Computed values

Calculations on trigonal Al$_3$P$_2$As (P3m1) (+0.8% biaxial strain parallel to (0001)) with DFT (LDA) yield a mean electron effective mass of 0.32 electron masses.
With DFT (r2SCAN), we obtain for orthorhombic Na$_3$LiZn$_2$S$_4$ (Imm2) (uniaxial [100] strain of +0.8%) a mean electron effective mass of 0.26 electron masses.